## SnTaO$_{3}$F (Cc)
r2SCAN+rVV10 results
heat of formation: -2.70 eV per atom

## TcBe2 (P-62m)
r²SCAN results
largest local moment: 0.88 μB
magnetization: 0.38 T
absolute value of the spin polarization at E$_{F}$: 35 %
energy by which FM order is favored over the best competing order: 25 meV per magnetic atom

## AgCdPS$_{4}$ (I$\bar{4}$)
r2SCAN+rVV10 results
calculated density: 3.78 g/cc
energy relative to competing phases: 16 meV atom⁻¹
energy of cohesion: 3.31 eV per atom

## CdSb2Se (P63/mmc)
r2SCAN+rVV10 results
volume per atom: 32.6 Å³ per atom

## NaPbOCl (P4/nmm)
r2SCAN+rVV10 results
electron DOS mass: 0.54 m_0
electron effective mass in the lightest direction: 0.42 m_0
m*$_{e}$ along the heaviest axis: 1.19 m_0
CB to CB+1 separation ΔE at the CBM k-point: 0.38 eV
hole density-of-states effective mass: 6.93 m_0
m$_{h}$* along the lightest direction: 6.60 m_0

## potassium calcium triiodide (KCaI$_{3}$) (Cmcm)
at 0 K, the Pockels tensor results
max. clamped EO coefficient r$_{ij}$: 0.00 pm/V
maximum clamped electro-optic figure of merit n³r/ε (ε along the field): 0.00 pm/V
largest n³r at constant strain: 0.00 pm/V

## Tm$_{2}$MgGe$_{2}$ (P4/mbm)
r²SCAN results
volume per atom: 21.3 Å³ per atom

## Li2Pt2H3 (Pmmm)
phonons alone in r2SCAN, at 300 K results
electron MFP at 300 K from r²SCAN: 29.5 nm

## BiMgO$_{2}$Cl (Cmcm)
G0W0 with spin-orbit coupling results
calculated band gap: 4.96 eV

## PbPd(CN)$_{4}$ (P2/c)
r2SCAN+rVV10 results
calculated density: 3.95 g/cc
energy relative to competing phases: 400 meV atom⁻¹
energy of cohesion: 5.43 eV per atom

## Ni$_{3}$In$_{2}$Pb (P6/mmm)
r²SCAN results
volume per atom: 17.5 Å³ per atom

## Tl$_{3}$OCl (R$\bar{3}$)
HSE06 results
magnetic moment: 0.00 μ_B/atom

## Pd$_{5}$GaBi (P4/mmm)
isotropic Eliashberg theory in PBEsol results
isotropic Eliashberg T$_{c}$: 0.0 K

## KAlAs$_{2}$O$_{7}$ (P$\bar{1}$)
r2SCAN+rVV10 results
magnetic moment: 0.00 μ_B/atom

## SrAgP (P63/mmc)
HSE06 results
calculated direct band gap: 0.96 eV

## ScCoB$_{4}$ (Pbam)
a learned potential, quasi-harmonic to first order, on a structure that the potential relaxed and DFT didn't results
thermal expansion coefficient along the c axis at 300 K from a machine-learned potential: 10.2 ppm/°C

## InCN$_{2}$ (R$\bar{3}$m)
r²SCAN results
magnetic moment: 0.00 μ_B/atom

## Pd2PbBi2 (I4/mmm)
r2SCAN, from the Fermi surface results
mean plasma frequency: 5.85 eV

## NaLiSb2O6 (R3)
r²SCAN results
calculated band gap: 2.33 eV

## KTaOCl4 (C2/m)
r2SCAN, of the electrons alone, at long wavelengths results
index of refraction (n): 1.831
birefringence Δn: 0.182

## BaAg5 (P6/mmm)
r²SCAN results
lowest plasma energy E$_{p}$ over electric-field directions: 3.94 eV
solar absorption efficiency of a flat surface: 27 %
plasmonic quality factor −ε$_{1}$/ε$_{2}$ at 250 nm: 0.00
reflectivity R(λ = 250 nm): 31 %
daylight transmittance at a film thickness of 10 nm: 48 %
reflectance contrast between polarisations at 250 nm: 6 points

## NbPb$_{4}$Se$_{2}$ (P3m1)
r2SCAN+rVV10, from the Fermi surface results
mean plasma frequency: 5.22 eV

## BaHgOTe (Cmc2$_{1}$)
vdW-DF-cx results
calculated band gap: 0.65 eV

## trisodium thioantimonite (Na$_{3}$SbS$_{3}$) (R3c)
r2SCAN+rVV10 results
volume per atom: 22.7 Å³ per atom

## ZnSiAsP (Pmm2)
r²SCAN results
calculated direct band gap: 0.61 eV

## LiBi$_{2}$SbO$_{6}$ (R3)
GGA-PBEsol results
calculated density: 8.11 g/cc

## sodium tetrafluoroscandate (NaScF$_{4}$) (P4/nbm)
HSE06 results
calculated direct band gap: 8.54 eV

## Ge$_{3}$As$_{2}$Te$_{6}$ (R$\bar{3}$m)
r2SCAN+rVV10 results
heat of formation: -0.01 eV per atom

## Al$_{2}$(CN$_{2}$)I$_{4}$ (C2/m)
r2SCAN+D4 results
magnetic moment: 0.00 μ_B/atom

## RbYBr4 (Cmc21)
the Bethe-Salpeter equation (on r2SCAN's bands) results
BSE-calculated electron–hole binding energy of the lowest-lying spin-singlet exciton: 1.343 eV
E(first bright exciton) − E(S$_{1}$): 382 meV
first bright exciton's total oscillator strength: 0.15 per nm³
f$_{osc}$ (first bright exciton, optimal polarization): 0.5 per nm³
singlet–triplet exchange splitting of the lowest exciton: 75.5 meV

## LiSr$_{4}$B$_{3}$N$_{6}$ (Im$\bar{3}$m)
r2SCAN+rVV10 results
highest hole effective mass in any crystal direction: 0.89 m_0
energy separation between the highest and second-highest valence bands at the VBM k-point: 0.00 eV
smallest splitting between the lowest and next conduction bands near the conduction band minimum: 0.84 eV
smallest energy separation to the next band among states near the valence band maximum: 0.00 eV
energy separation between the CBM and the opposite-spin conduction band edge: 0.00 eV
magnitude of the exchange splitting of the valence band edge: 0.00 eV

## Li$_{2}$CdTeI$_{2}$ (Imm2)
r2SCAN+rVV10 results
electron Fröhlich coupling constant α: 1.15
binding energy of the large electron polaron: 29.4 meV
hole Fröhlich coupling constant α: 2.28
large hole polaron binding energy: 58.3 meV
average LO phonon energy: 25 meV
zero-frequency permittivity ε(0) used in polaron modelling: 6.4